Computed values

Zn5S2Te3 in Imm2 was studied in PBEsol, where its electron band mass equals 0.11 mₑ.
dibarium stannate (Ba<sub>2</sub>SnO<sub>4</sub>) in Fddd, no. 70 was studied in PBEsol, where its electron band mass equals 0.40 mₑ.
Within HSE06+D3(BJ), HfSnS3Se in Pm is found to have an electron band mass of 0.36 mₑ.
Within TASK, Ga2Y2BN5 in Imm2 is found to have an electron band mass of 0.27 mₑ.
CuAlSiSe4 in I-4 was studied in PBEsol, where its electron band mass equals 0.23 mₑ.
Within LDA, SrH<sub>4</sub>O<sub>2</sub>BrCl in Cm, no. 8 is found to have an electron band mass of 0.40 mₑ.
Within PBEsol+D3(BJ), Al2S2Se in Imm2 is found to have an electron band mass of 0.40 mₑ.
Sc2SeS2 in Fdd2 was studied in LDA, where its electron band mass equals 0.38 mₑ.
calcium lead fluoride (CaPb<sub>3</sub>F<sub>8</sub>) in Pm-3m, no. 221 was studied in rSCAN, where its electron band mass equals 1.89 mₑ.
sodium yttrium gallium sulfide (Na<sub>2</sub>YGaS<sub>4</sub>) in I-4, no. 82 was studied in r²SCAN+D3(BJ) (remark: doubtful: it relaxed to a cell whose proportions differ from the given one's by over 8%), where its electron band mass equals 0.93 mₑ.
Within HLE16, magnesium cadmium zinc oxide (Mg<sub>2</sub>CdZnO<sub>4</sub>) in Amm2, no. 38 is found to have an electron band mass of 0.40 mₑ.
AuAlS2 in Pccm was studied in rev-vdW-DF2, where its electron band mass equals 0.35 mₑ.
Within SG4, potassium gallium hydride (KGaH<sub>2</sub>) in Cmcm, no. 63 is found to have an electron band mass of 0.13 mₑ.
Within PBEsol, zinc mercury oxide (ZnHg<sub>2</sub>O<sub>3</sub>) in Cc, no. 9 (remark: doubtful) is found to have an electron band mass of 0.40 mₑ.
Within r²SCAN+D3(BJ), cadmium zirconium oxide (Cd<sub>6</sub>ZrO<sub>8</sub>) in Fm-3m, no. 225 is found to have an electron band mass of 0.22 mₑ.
KHI<sub>2</sub> in C2/c, no. 15 was studied in TASK (remark: doubtful), where its electron band mass equals 1.02 mₑ.
SnSiO<sub>4</sub> in P6<sub>3</sub>, no. 173 was studied in TASK, where its electron band mass equals 0.70 mₑ.
Within SG4, CaSr<sub>3</sub>S<sub>3</sub>O in P4/mmm, no. 123 is found to have an electron band mass of 0.41 mₑ.
Ge<sub>6</sub>SiO<sub>8</sub> in F-43m, no. 216 was studied in r²SCAN, where its electron band mass equals 0.57 mₑ.
tin selenide (Sn<sub>2</sub>Se<sub>5</sub>) in C2/m, no. 12 was studied in r²SCAN, where its electron band mass equals 0.23 mₑ.
Within HLE16, Cs2KInBr3Cl in Pm is found to have an electron band mass of 0.92 mₑ.
Within r²SCAN, HIrS<sub>2</sub> in P3m1, no. 156 is found to have an electron band mass of 0.46 mₑ.
Cs2K2OAt2 in I4/mmm was studied in HSE06, where its electron band mass equals 0.31 mₑ.
Within PBEsol, ZnAl2Se3Te in P1 is found to have an electron band mass of 0.19 mₑ.